Computed values

F-bearing a-HfO<sub>2</sub> in a rearranged geometry after 1:2 exchange of O for F at 2.5 O sites/nm², surface area of 1.20 nm² per cell by r2SCAN+rVV10 (remark: a rebuilt layer, which a real surface needn't reach; from a provisional projection; one patch of a glass that a learned potential made; the slab may be too thin) -> arithmetic mean of the F-Hf ICOHP over added F atoms bonded to 2 Hf -4.03 eV, mean ICOBI per F–Hf bond, added F with 2 Hf neighbours 0.41